amorphous InGaZnO4 with 6.9 OH per nm², surface Ga atom (bonded to 4 O, and to N of the adsorbate; 2.6 Å below the adsorbate-free surface's top heavy atom) beside intact adsorbed N2H4, coverage 0.86 per nm² | PBEsol ΔSCF on r2SCAN+rVV10 geometries (remark: its lab check passed, but had no case like this; one small patch, and a learned potential made the glass; the surface is metastable, as it has a lower form) | gallium 2p3/2 core-electron binding energy shift (ΔCEBE) from the same level in the substrate: 0.28 eV